Task: estimate the HSE06+D3 result for tetragonal Al2GeTe in I-42d.
Answer: V/N 25.7 Å^3/atom

Q: What does r2SCAN+D4 give for monoclinic As2SeS2 in P21/c?
A: The shear modulus is 14 GPa and the Young's modulus E is 34 GPa.

Task: estimate the HSE06 result for tetragonal Zn2HfO4 in P4122.
Answer: formation energy -2.37 eV per atom

Task: estimate the r²SCAN result for the (001) surface of Mg4Al3Cr4SbS16 in P2/m (remark: may be polar).
Answer: γ_surf 0.77 J/m2

Task: estimate the r²SCAN result for a neutral O monovacancy (VO) in cubic strontium aluminum niobate in Fm-3m.
Answer: vacancy-induced change in total magnetic moment 0.00 μB

Task: estimate the r2SCAN+rVV10 result for Ba9Zn4N in I4/m.
Answer: crystallographic density D_x 4.74 g cm⁻³, E_hull (compound itself excluded from the hull) 42 meV/atom, crystal binding energy relative to isolated atoms 2.47 eV per atom and total DOS at the Fermi energy 0.89 per eV per atom

Task: estimate the r²SCAN result for orthorhombic Sr2ZnSi in Amm2.
Answer: V/N 29.7 Å^3/atom

Q: What does r²SCAN give for hexagonal Zr2Fe3Ge in P63/mmc?
A: The formation energy is -0.39 eV per atom.

Q: What does r2SCAN+rVV10 give for monoclinic SbAs3Se6 in P21/m?
A: The hydrogenic donor ionization energy E_D is 1.7 meV, the hydrogenic donor radius is 77.8 Å and the static dielectric constant for point-charge screening is 56.8.

Q: What does HSE06 give for monoclinic MgAu2F8 in P21/c?
A: The calculated E_g (direct) is 4.20 eV.

Task: estimate the B3LYP result for orthorhombic TiSn15O32 in Fmmm.
Answer: formation energy -1.76 eV per atom

Q: What does r2SCAN+rVV10 give for FeCo5Ga2 in I4/mmm?
A: The net magnetization is 1.36 μB/atom.